WC-type hafnium monosulfide (#187) / TM / density of states within about 0.2 eV of the Fermi energy: 0.061 states/eV per atom
LaZrCo₂ (#123) / GGA-PBEsol / E_form: -0.1 eV/atom
Lu₃AgGa₂ (#123) / GGA-PBEsol / atomic volume: 21 Å³ per atom
Zr₂VB₄ (#71), (001) plane strained biaxially by +2.4% / TM / atomic volume: 11 Å³ per atom
Sn₂GeSi₅ (#35) / GGA-PBEsol (remark: without LO-TO splitting) / highest-frequency Γ mode without LO–TO splitting: 449 cm^-1
Ba₂Lu₂O₅ (#123), at 12 GPa / MACE-MPA-0 (machine-learned potential) / atomic volume: 16 Å³ per atom
Na₂TlNbO₄ (#121), (001) plane strained biaxially by -3% / GAM / atomic volume: 18 Å³ per atom
Li₄BaSb₂ (#166) / GGA-PBEsol / atomic volume: 24 Å³ per atom
NiCoO₂ (#166), +3.6% biaxial (0001) strain at constant perpendicular cell length / HSE06 hybrid DFT / density of states within about 0.2 eV of the Fermi energy: 0.090 states/eV per atom / E_strain: 31.71 meV/atom / avg. in-plane stress (+ = tension): 13.88 GPa
FeB-type HfSi (Pnma) / SCAN (remark: doubtful: it includes the strain energy of another functional's geometry) / E_form: -0.8 eV/atom [experiment: formation enthalpy -34 kcal/mol (298 K, listed as formation energy)]
CdZn3S4 (P-4m2) / r2SCAN meta-GGA / atomic volume: 21 Å³ per atom
Pd₅Zn (#65) / r2SCAN meta-GGA / atomic volume: 15 Å³ per atom